Computed values

## wurtzite aluminum nitride in P6_3mc, vacancy-Hf pair (V_N–Hf_Al), charge +1, spin 1/2, about Cs symmetry, nucleus: Al with 3 N at 1.88 to 1.91 Å, 3.01 Å from the atom with the most spin, mean of 2 alike
r2SCAN on HSE06 geometries results
quadrupole coupling constant CQ(²⁷Al): 7.08 MHz
Voronoi atomic spin population ρ: 0.154 electrons

## α-aluminum oxide, Ru atom occupying an Al lattice site (Ru_Al), charge +2, spin 3/2, about C3 symmetry, nucleus: Al with 6 O at 1.80 to 2.08 Å, 2.74 Å from the atom with the most spin
HSE06 hybrid DFT results
quadrupole coupling constant CQ(²⁷Al): 8.70 MHz
asymmetry of the EFG tensor: 0.00
Voronoi atomic spin population ρ: 0.002 electrons